gaseous Ti(NEtMe)⁺, triplet, rearranged, cation of: (ethylmethylamido)titanium by ωB97X-D3(BJ) -> zero-point energy 3.025 eV
[Cr(H2O)6]³⁺(aq) + CH2N5⁻(aq) ⇌ [Cr(CH3N5)(OH)(H2O)4]²⁺(aq) + H2O, ligand, in any protonation state: 5-aminotetrazolate by PBE0-D3(BJ)/SMD//B3LYP-D4 with no outer waters (remark: the same calculation in ωB97M-V/SMD missed its lab check; the method's mean absolute error on like measurements is 8.8 log units) -> log10 of the binding constant at 25 °C 18.1
dissociative electron capture by gaseous SiF3(OH) to give SiF2(OH)⁻ and atomic fluorine by PBE0-D3(BJ)//ωB97X-D3(BJ) (remark: not checked against measurements) -> thermochemical threshold energy at 0 K 4.85 eV
SiC (space group P63mc), stacking fault (3,3) on (0001), 4H polytype, Zhdanov numbers counted towards the Si face by LDA on r²SCAN geometries -> step in an electron's potential energy across the fault (going towards the cation face) -0.124 eV